{"compound": "amorphous SiO_x network with stoichiometry x = 1.5 (represented by Si44O66)", "system": "one N2 molecule, at one cell's bottleneck, in a ring of 8 Si and 6 O atoms, centred 2.07 Å from the nearest atom of the undisturbed glass, closest contact N to O 2.44 Å", "method": "r2SCAN+rVV10", "remark": "the glass is a bond-switching model; the top is approximate, as no saddle converged", "length of the hop over the barrier [Å]": 6.1, "largest net move of an atom of the glass in the hop over the barrier [Å]": 0.1, "barrier of that single hop from its shallower side (at coarser settings) [eV]": 1.52, "barrier of that single hop from its deeper side (at coarser settings) [eV]": 1.59}
{"compound": "amorphous Al2SiO5 network", "system": "one Kr atom, at one cell's bottleneck, in a ring of 4 Al, 2 Si and 6 O atoms, centred 1.37 Å from the nearest atom of the undisturbed glass, closest contact Kr to Al 2.60 Å", "method": "r2SCAN+rVV10", "remark": "a learned potential made the glass; bonds of the glass change", "length of the hop over the barrier [Å]": 4.7, "largest net move of an atom of the glass in the hop over the barrier [Å]": 0.6, "barrier of that single hop from its shallower side (at coarser settings) [eV]": 1.76, "barrier of that single hop from its deeper side (at coarser settings) [eV]": 3.61}
{"compound": "amorphous Ga2O3 network", "system": "one Kr atom, at one cell's bottleneck, in a ring of 6 Ga and 6 O atoms, centred 1.16 Å from the nearest atom of the undisturbed glass, closest contact Kr to O 2.64 Å", "method": "r2SCAN+rVV10", "remark": "a learned potential made the glass; bonds of the glass change; a lower path may be missing", "length of the hop over the barrier [Å]": 4.7, "largest net move of an atom of the glass in the hop over the barrier [Å]": 1.9, "barrier of that single hop from its shallower side (at coarser settings) [eV]": 0.61, "barrier of that single hop from its deeper side (at coarser settings) [eV]": 3.93}
{"compound": "amorphous CaMgSi2O6 network", "system": "one H2O molecule, at the bottleneck of one simulation cell, centered 1.93 Å from the nearest atom of the unperturbed glass, shortest guest–host contact H···O 1.53 Å", "method": "r2SCAN+rVV10", "remark": "a learned potential made the glass; bonds of the glass change; for the intact gas, which may also react with the glass; a lower path may be missing", "length of the hop over the barrier [Å]": 1.0, "largest net move of an atom of the glass in the hop over the barrier [Å]": 2.0, "barrier of that single hop from its shallower side (at coarser settings) [eV]": 0.15, "barrier of that single hop from its deeper side (at coarser settings) [eV]": 0.58}